DFT results

GaInZnO₄ [#160], point defect B_{In}, ordered model, charge +3, 1 unpaired electron, B relaxed off the site by r2SCAN => distance of the boron atom from its nominal lattice position 0.78 Å